{"compound": "Mo(110) slab with a p(2×1) array of O adatoms in threefold-coordinated hollows (½ monolayer)", "system": "Ge atom (in GeH3; bonded to 3 H, and to 3 Mo of the surface) of reacted GeH4 (split into GeH3 (on Mo) and H (on Mo)), surface concentration Γ = 0.89 nm⁻²", "method": "r2SCAN+rVV10", "remark": "other products may be lower", "shortest Ge–H bond length [angstrom]": 1.53, "maximum Ge–H bond length [angstrom]": 1.74, "shortest adsorbate–surface Ge–Mo distance [angstrom]": 2.65, "maximum Ge–Mo bond distance to the substrate [angstrom]": 3.00, "z coordinate relative to the highest non-hydrogen atom of the slab without adsorbate [angstrom]": 1.2}
{"compound": "pristine Cu(111)", "system": "Ge atom (in Ge2H5; bonded to 2 H and Ge, and to 3 Cu of the surface) of reacted Ge2H6 (split into Ge2H5 (on Cu) and H (on Cu)), surface concentration Γ = 1.14 nm⁻²", "method": "r2SCAN+rVV10", "remark": "other products may be lower", "shortest Ge–H bond length [angstrom]": 1.53, "maximum Ge–H bond length [angstrom]": 1.68, "Ge–Ge bond length [angstrom]": 2.44, "shortest adsorbate–surface Ge–Cu distance [angstrom]": 2.45, "maximum Ge–Cu bond distance to the substrate [angstrom]": 2.56, "z coordinate relative to the highest non-hydrogen atom of the slab without adsorbate [angstrom]": 2.0}